Crystal, Space group, Theory, Result
Sc4Ru3Ag, "P4/mmm, #123", r²SCAN, Sc 3d partial density of states at the Fermi level per eV per Sc atom 0.43; Ru 4d partial density of states at the Fermi level per eV per Ru atom 0.29; Ag 4d partial density of states at the Fermi level per eV per Ag atom 0.055
Ba8Rh3RuO16, "I4/mmm, #139", r²SCAN, plasma frequency ωp 1.73 eV; rms band velocity at the Fermi level 2.57 ×10⁵ m/s; ρ·λ 48.8 ×10⁻¹⁶ Ω m²; smallest intraband plasma frequency 0.25 eV; maximum plasma frequency 2.12 eV; ρλ product along the best axis 33.1 ×10⁻¹⁶ Ω m²
Tl2Zr(BO3)2, R-3m, r2SCAN+rVV10, shear modulus 29.1 GPa; E 76.4 GPa; Poisson's ratio σ 0.31; density ρ 6.68 g cm⁻³; bulk modulus (K) 47.2 GPa; elastic anisotropy index Aᵁ 7.3
Hf2W2C3, "C2/m, #12", r²SCAN, Hf 5d partial density of states at the Fermi level per eV per Hf atom 0.30; W 5d partial density of states at the Fermi level per eV per W atom 0.72; C 2p partial density of states at the Fermi level per eV per C atom 0.13